Calculated properties

| Formula | Space group | Method | Result |
|---|---|---|---|
| KIrS2 | R-3m | GGA-PBE | theoretical lowest direct bandgap 1.34 eV |
| cubic perovskite TlMnCl3 | - | r²SCAN+U+rVV10 | theoretical lowest direct bandgap 4.34 eV |
| BeWO4 | P-1 | HSE | theoretical lowest direct bandgap 5.24 eV; volumetric mass density 6.76 g/cm^3; signed distance to the hull of all other phases (positive above) 69 meV atom⁻¹ |
| Zr6N6I3Cl5 | P1 | HSE | theoretical lowest direct bandgap 1.84 eV |
| Cs2KMoCl6 | Fm-3m | r²SCAN+U+rVV10 | theoretical lowest direct bandgap 3.82 eV |
| Ca4Y2Th2Te11 | P-3m1 | HSE | theoretical lowest direct bandgap 2.00 eV |
| CsMnCrTe2 | I-4m2 | HSE | theoretical lowest direct bandgap 1.60 eV |
| rhombohedral perovskite RbGeBr3 | - | r²SCAN | theoretical lowest direct bandgap 1.52 eV |
| KCrBr3 | Pnma | HSE | theoretical lowest direct bandgap 2.43 eV; volumetric mass density 3.63 g/cm^3 |
| Cu3Zn2Ga3S8 | P222 | HSE | theoretical lowest direct bandgap 2.04 eV |
| Ra2TiO3(TeO3) | R3m | r²SCAN | theoretical lowest direct bandgap 3.24 eV |
| KTa2O4F3 | I4/mmm | HSE | theoretical lowest direct bandgap 4.57 eV |